{"compound": "ordered Sn0.5Ge0.5Se2", "space_group": "P21/m", "system": "ultrathin sheet, 2L", "method": "BEEF-vdW", "calculated band gap [eV]": 0.3}
{"compound": "SrYIr4", "space_group": "F-43m", "system": "neutral Ir_Y center, cell size N_atoms = 24", "method": "vdW-DF3-opt1", "density of states within about 0.4 eV of the Fermi level [states/eV per atom]": 0.893}
{"compound": "BaMn2Bi2", "space_group": "I4/mmm", "system": "Sb substituting for Bi, 1 in 10", "method": "r2SCAN+rVV10", "remark": "not the ground state", "density of states within about 0.4 eV of the Fermi level [states/eV per atom]": 0.536, "spin polarisation near the Fermi level [%]": -43.25, "net spin moment of the cell [μB]": 47.05, "largest spin moment on one atom [μB]": 4.514}
{"compound": "CsRb2Au3As2", "space_group": "R-3m", "method": "OFR2", "volume [Å³/atom]": 30}
{"compound": "Fe14AlSi", "space_group": "P4/mmm", "system": "neutral V_Fe center (site 1 of 5), cell size N_atoms = 32", "method": "DFT (r2SCAN)", "density of states within about 0.4 eV of the Fermi level [states/eV per atom]": 0.577, "spin polarisation near the Fermi level [%]": -36.96, "net spin moment of the cell [μB]": 68.86, "largest spin moment on one atom [μB]": 2.808}
{"compound": "AuSnBi2", "space_group": "P4/nmm", "system": "Sb_Bi center (5-fold site), 1 of 16 replaced", "method": "DFT (r2SCAN)", "lattice constant a [Å]": 3.996, "lattice constant c [Å]": 14.54, "mean distance from the doped site to its 5 nearest neighbours [Å]": 3.037, "change in volume per atom [%]": -0.398}
{"compound": "In12SnBi3", "space_group": "P4/mmm", "method": "DFT-PBEsol", "remark": "doubtful", "density of states within about 0.4 eV of the Fermi level [states/eV per atom]": 0.472}
{"compound": "Rh3Ru5", "space_group": "P2/m", "method": "PBEsol+DMFT", "largest lasting moment of a d shell in the paramagnet [μB]": 0.142, "largest instantaneous moment of a d shell [μB]": 1.614, "mass enhancement of the quasiparticles": 1.218}
{"compound": "Ti3Ir2NiGa3", "space_group": "P-62m", "system": "(10-10) surface, 6.1 Å film", "method": "hybrid DFT (HSE06)", "work function [eV]": 4.4}
{"compound": "(11-20)-oriented Zr2C surface", "space_group": "R-3m", "system": "8.3 Å slab", "method": "MS0", "density of states within about 0.2 eV of the Fermi level [states/eV per atom]": 0.769}
{"compound": "CdIn4P4S", "space_group": "R3m", "system": "Al_In center (site 4 of 4), 1 of 16 replaced", "method": "DFT-PBEsol", "substitution energy [eV]": -0.6}
{"compound": "BaRuO3", "space_group": "P63mc", "method": "hybrid DFT (HSE06)", "remark": "doubtful: the cell's symmetry or starting geometry may have kept it from a lower structure", "density of states within about 0.4 eV of the Fermi level [states/eV per atom]": 0.439}
{"compound": "SrCuSb", "space_group": "P63/mmc", "method": "hybrid DFT (HSE06)", "calculated smallest direct gap [eV]": 0.966}
{"compound": "La5Pb3Se", "space_group": "P63/mcm", "method": "DFT (r2SCAN)", "lattice constant a [Å]": 9.717, "lattice constant c [Å]": 7.234}
{"compound": "Mg2Al3B10", "space_group": "P6/mmm", "method": "DFT-PBEsol", "density of states within about 0.4 eV of the Fermi level [states/eV per atom]": 0.103}
{"compound": "CeC2", "system": "film with its surfaces parallel to the (110) planes, film thickness ~10 Å", "method": "DFT (r2SCAN)", "calculated band gap [eV]": 0.0}